Computed values

At the WC level, Ca2RuGa3 (R-3m) shows a DOS within ~0.2 eV of E<sub>F</sub> of 0.633 states/eV per atom. According to PBEsol+SOC, RhCuTe<sub>4</sub> (P2/m) has a DOS within ~0.2 eV of E<sub>F</sub> of 0.400 states/eV per atom. According to r²SCAN, LaAgPb (P6<sub>3</sub>mc) has a ΔE<sub>f</sub> of -0.6 eV atom⁻¹. At the AK13 level, RbLiO (P4/nmm) (remark: doubtful) shows a directionally averaged hole effective mass (harmonic mean) of 2.688 m0. At the MACE-MPA-0 (machine-learned potential) level, Hf<sub>2</sub>Co (I4/mcm) shows a ΔE<sub>f</sub> of -0.3 eV atom⁻¹. At the HSE level, Ag2CdSiSe4 (Pmn21) shows a cell volume per atom of 26 Å³/atom. At the BEEF-vdW level, CaMg3Zn (I4mm) shows a DOS within ~0.2 eV of E<sub>F</sub> of 0.613 states/eV per atom. At the r2SCAN+D3(BJ) level, AsF<sub>4</sub> (P1) (at p = 6 GPa) (remark: without LO-TO splitting) shows a highest-frequency Γ mode without LO–TO splitting of 764 cm-1. According to r²SCAN, ordered Sn<sub>0.25</sub>Si<sub>0.125</sub>Ge<sub>0.625</sub> (Cm) ((001) biaxial strain, ε = +2%) has a ΔE vs. the undeformed cell of 7.871 meV/atom and an average in-plane stress (σ<sub>xx</sub> + σ<sub>yy</sub>)/2 (tensile > 0) of 2.404 GPa. According to HISS, HfCuIn (P6<sub>3</sub>/mmc) has a theoretical bandgap energy of 0.0 eV. According to vdW-DF3-opt2, CsNa₂RhCl₆ (R3̄, no. 148) (remark: doubtful) has a directionally averaged hole effective mass (harmonic mean) of 3.700 m0. According to HSE12+SOC, hexagonal WC (P-6m2) has a theoretical bandgap energy of 0.0 eV. In the lab, it shows a band gap of 0 eV (a metal, no gap). At the PET-MAD-S 1.6 (machine-learned potential) level, Na2Mg2AsSb (P4mm) shows a G<sub>VRH</sub> of 22.94 GPa, a Hill-averaged Young's modulus of 55.82 GPa, a C<sub>11</sub> of 75.56 GPa, a C<sub>12</sub> of 4.71 GPa, a C<sub>13</sub> of 16.53 GPa and a C<sub>33</sub> of 68.75 GPa. At the r²SCAN level, AgAlSiSe<sub>4</sub> (I-4) (uniaxially strained by -1% along [001]) shows an ε<sub>s</sub> of 9. According to r²SCAN, Cu2ZrBi2 (P-3m1) has a DOS within ~0.2 eV of E<sub>F</sub> of 0.361 states/eV per atom. According to r²SCAN, 1T-TiSe<sub>2</sub> (shear strain of +4.5% between the [1-100] and [0001] directions) has a DOS within ~0.2 eV of E<sub>F</sub> of 0.234 states/eV per atom and a mean Fermi velocity ⟨v<sub>F</sub>⟩ of 3.275 10⁵ m/s. At the HSE level, Cu2AlInSeSTe2 (P1) shows a cell volume per atom of 25 Å³/atom. At the GGA-PBEsol level, CdHg5S4Te2 (P3m1) shows a cell volume per atom of 28 Å³/atom. According to GGA-PBEsol, NbMoN<sub>2</sub> (Pmc2<sub>1</sub>) has a DOS within ~0.2 eV of E<sub>F</sub> of 0.400 states/eV per atom, a G<sub>VRH</sub> of 206.3 GPa, a Hill-averaged Young's modulus of 519.1 GPa, a polycrystalline Poisson's ratio ν (Hill average) of 0.258, a polycrystalline longitudinal sound velocity of 8.493 km s⁻¹ and a transverse sound velocity v<sub>t</sub> of the polycrystalline aggregate of 4.849 km s⁻¹. At the GGA-PBEsol level, ordered In<sub>0.25</sub>Al<sub>0.75</sub>Sb (P3m1) ((11-20) biaxial strain, ε = +1%) shows a cell volume per atom of 31 Å³/atom. According to TASK, AgBO<sub>2</sub> (I-42d) has an electron effective mass of 0.48 m0. At the LDA (VWN) level, CuGaSn (F-43m) shows a DOS within ~0.2 eV of E<sub>F</sub> of 0.365 states/eV per atom and a mean Fermi velocity ⟨v<sub>F</sub>⟩ of 11.74 10⁵ m/s. At the r²SCAN level, KLa<sub>2</sub>NbO<sub>6</sub> (C2/m) (ε<sub>biax</sub> = +2% in the (001) plane, all other strains zero) shows a ΔE vs. the undeformed cell of 9.161 meV/atom and an average in-plane stress (σ<sub>xx</sub> + σ<sub>yy</sub>)/2 (tensile > 0) of 4.367 GPa. According to PET-OMat-S (machine-learned potential), HfTiTaSn (P4mm) has a ΔE<sub>f</sub> of -0.2 eV atom⁻¹.